Simulation summary

Q: What does PBEsol (partly with r2SCAN force constants) + T-matrix and Boltzmann transport give for N$_\text{P}$ in zinc-blende InP (neutral point defects, number density 1·10²⁰ cm⁻³) (remark: the same calculation in r2SCAN missed its lab check)?
A: The avg. phonon-defect relaxation rate 1/τ$_{def}$ (f = 0.5 THz) is 0.0086 ns⁻¹, the avg. phonon-defect relaxation rate 1/τ$_{def}$ (f = 1 THz) is 0.36 ns⁻¹, the avg. phonon-defect relaxation rate 1/τ$_{def}$ (f = 1.5 THz) is 6.4 ns⁻¹, the avg. phonon-defect relaxation rate 1/τ$_{def}$ (f = 2 THz) is 49 ns⁻¹ and the avg. phonon-defect relaxation rate 1/τ$_{def}$ (f = 3 THz) is 43 ns⁻¹.

Q: What does HSE06-D3(BJ)//r2SCAN+rVV10 give for the etch step (*O)3Si(OH) + HF(g) + HF(g) → (*O)3SiF + HF(g) + H2O(g) (HF replacing OH, with a second HF as the proton's relay) on SiO$_{2}$(101) (α-cristobalite) with a surface hydroxyl density of 4.9 nm⁻² in the form of single silanols (1.63 nm^2 surface supercell) (remark: not checked against measurements)?
A: The coadsorption energy of the two molecules before reaction (negative = bound) is -1.10 eV, the reaction energy from the separated reactants to the separated products is -0.32 eV, the ΔE from separated reactants to adsorbed products, prior to desorption is -1.64 eV and the total desorption energy of both volatile products is 1.33 eV.